Al₄CuAg₂Ir (#156) was studied in BEEF-vdW, where its DOS near EF (about ±0.2 eV) equals 0.234 states/eV per atom. Pd₆ScSb (#123) ((100) in-plane biaxial strain of +2.4%) was studied in r²SCAN, where its DOS near EF (about ±0.2 eV) equals 0.355 states/eV per atom, its E_strained − E_unstrained equals 15.06 meV atom⁻¹ and its direction-averaged in-plane stress σip (positive for tension) equals 6.142 GPa. Within GGA-PBEsol, SrAuSn2 (Cmcm) (+2% uniaxial strain along [100]) is found to have a DOS near EF (about ±0.2 eV) of 0.344 states/eV per atom, an E_strained − E_unstrained of 1.160 meV atom⁻¹ and an axial stress under uniaxial loading (tensile positive) of 0.798 GPa. Ni₂PdLu₃ (#123) ((100) in-plane biaxial strain of +2%) was studied in GGA-PBEsol, where its DOS near EF (about ±0.2 eV) equals 0.631 states/eV per atom, its E_strained − E_unstrained equals 7.612 meV atom⁻¹ and its direction-averaged in-plane stress σip (positive for tension) equals 3.575 GPa. Within BLYP, cubic perovskite RuBaO₃ (#221) (at 12 gigapascals) is found to have a DOS near EF (about ±0.2 eV) of 0.657 states/eV per atom, a near-EF spin polarization of 0.39 % and a max. atomic spin moment ms of 0.754 μ_B. NiFe₇ (#225) was studied in rVV10 (remark: not the ground state), where its DOS near EF (about ±0.2 eV) equals 1.412 states/eV per atom, its near-EF spin polarization equals -50.38 % and its max. atomic spin moment ms equals 2.559 μ_B. ZnSiN₂ (#166) was studied in HSE06, where its DOS near EF (about ±0.2 eV) equals 0.106 states/eV per atom. Within LDA, rock-salt TaC is found to have a DOS near EF (about ±0.2 eV) of 0.313 states/eV per atom and a Fermi velocity averaged over the Fermi surface of 9.573 10⁵ m/s. CoRhMnSi (#216) was studied in GGA-PBEsol, where its DOS near EF (about ±0.2 eV) equals 0.282 states/eV per atom, its Fermi velocity averaged over the Fermi surface equals 5.685 10⁵ m/s, its near-EF spin polarization equals 82.76 %, its GH equals 90.88 GPa, its E_VRH equals 241.7 GPa and its elastic stiffness coefficient c11 equals 318.7 GPa. Within OFR2, CrTaTi (#74) is found to have a DOS near EF (about ±0.2 eV) of 0.936 states/eV per atom. VCu₂Te₃Se (#8) was studied in HSE06+D3(BJ), where its DOS near EF (about ±0.2 eV) equals 0.490 states/eV per atom. GaFeMnV (#216) (+2.4% strain applied along the [111] axis) was studied in MS-B86bl (remark: doubtful), where its DOS near EF (about ±0.2 eV) equals 0.592 states/eV per atom, its Fermi velocity averaged over the Fermi surface equals 1.963 10⁵ m/s, its near-EF spin polarization equals -93.22 % and its max. atomic spin moment ms equals 1.286 μ_B. Sr2Zn4Ga3Sn (P-4m2) (+1.2% biaxial strain in the (110) plane) was studied in r²SCAN, where its DOS near EF (about ±0.2 eV) equals 0.340 states/eV per atom, its E_strained − E_unstrained equals 1.956 meV atom⁻¹ and its direction-averaged in-plane stress σip (positive for tension) equals 1.245 GPa. La₅As₄Bi (#139) (-3% strain applied along the [110] axis) was studied in revTPSS, where its DOS near EF (about ±0.2 eV) equals 0.107 states/eV per atom, its E_strained − E_unstrained equals 15.13 meV atom⁻¹ and its axial stress under uniaxial loading (tensile positive) equals -5.451 GPa. Within r²SCAN+SOC, NiCuCs₂Cl₆ (#164) is found to have a DOS near EF (about ±0.2 eV) of 0.518 states/eV per atom, a max. atomic spin moment ms of 1.581 μ_B and a largest absolute orbital contribution to an atom's magnetic moment of 0.082 μ_B. RuIr4Si5 (Cmmm) was studied in vdW-DF2, where its DOS near EF (about ±0.2 eV) equals 0.332 states/eV per atom.